Calculated properties

Formula  Symmetry  Functional  Result
Ru2Rh5Pt2  P-1  r2SCAN meta-GGA  nearest neighbours (Rh–Rh) 2.63 Å; nearest neighbours (Ru–Rh) 2.66 Å; nearest neighbours (Rh–Pt) 2.68 Å
CuC3NH4I  P-1  r2SCAN+rVV10  nearest neighbours (H–C) 1.08 Å; nearest neighbours (N–C) 1.34 Å; nearest neighbours (N–Cu) 1.99 Å; nearest neighbours (Cu–I) 2.60 Å
Ca2Zn3Al6  P-62m  r2SCAN meta-GGA  nearest neighbours (Zn–Al) 2.51 Å; nearest neighbours (Ca–Zn) 3.21 Å
Na6PbI8  Fm-3m  r2SCAN+rVV10  nearest neighbours (Na–I) 3.20 Å; nearest neighbours (Pb–I) 3.23 Å
Na3AuTe2  R-3c  r2SCAN+rVV10  nearest neighbours (Au–Te) 2.59 Å; nearest neighbours (Na–Te) 3.11 Å
La6NiAg2  P2_1/c  r2SCAN meta-GGA  nearest neighbours (La–Ni) 2.71 Å; nearest neighbours (La–Ag) 3.14 Å
C12H12N2O2S2  P2_1/c  r2SCAN+rVV10  nearest neighbours (C–H) 1.08 Å; nearest neighbours (O–N) 1.30 Å; nearest neighbours (C–N) 1.36 Å; nearest neighbours (C–S) 1.74 Å
V2WCr6  R-3  r2SCAN meta-GGA  nearest neighbours (V–Cr) 2.56 Å; nearest neighbours (V–W) 2.57 Å